First-principles data

Compound	Case	Method	Remark	TS energy vs. gas-phase reactant [eV]
reaction Ru(C2H5)Cp(CO)2* → Ru(CH3CH)Cp(CO)2* + H* on Ru(10-15) precovered with 8.9 O per nm²	surface cell area 1.69 nm²	r2SCAN+rVV10//rev-vdW-DF2	the same calculation in rev-vdW-DF2 missed its lab check on clean surfaces' barriers; the layer has a lower arrangement that the search missed; the layer rearranges into a higher form than its reference, and a lower one may exist; the search may have missed a lower arrangement of the layer; any barrier to entering the layer is left out	-1.20
the reaction AlH3(N(CH3)3)* → AlH3* + N(CH3)3* on Ir(111) precovered with 2.5 Me-amd per nm²	1.61 nm² cell, Me-amd: N,N'-dimethylacetamidinate	RPBE//rev-vdW-DF2	the barrier may be too high, as the path starts above the reactants' lowest state	0.53
reaction MoCp2Cl2* → MoCp2Cl* + Cl* on Mo(110) precovered with 9.1 NH per nm²	surface cell area 1.75 nm²	r2SCAN+rVV10//rev-vdW-DF2	the same calculation in rev-vdW-DF2 missed its lab check on clean surfaces' barriers; the layer has a lower arrangement that the search missed; the layer rearranges into a higher form than its reference, and a lower one may exist; any barrier to entering the layer is left out	-1.90
the reaction Rh(cod)(Cp)* → Rh(cyclo[CH2CH2CHCHCH2CHCHCH])(Cp)* + H* on Rh(211) precovered with 7.9 NH per nm²	1.78 nm² cell, cod: 1,5-cyclooctadiene	r2SCAN+rVV10//rev-vdW-DF2	the same calculation in rev-vdW-DF2 missed its lab check on clean surfaces' barriers; any barrier to entering the layer is left out; the slab's lower magnetic state isn't used	-0.09